Computed values

Task: estimate the RPBE//r2SCAN+rVV10 result for the etch step (*O)SnF3 + HCl(g) → *OH + SnClF3(g) (HCl breaking the last Sn-O back bond; once the site has reacted with 2 HF; Sn in place of the reacting Si atom; the site also has a dative bond to *OH) on SiO₂(101) surface in the α-cristobalite phase with a silanol number of 4.9 OH/nm² (single silanols) (simulation box with 1.63 nm² in-plane area) (remark: not checked against measurements).
Answer: initial-state adsorption energy E_ad (negative for binding) -0.12 eV, reaction energy from separated reactants to separated products -0.53 eV and rxn energy (sep. reactants → sep. products, best site found) -0.58 eV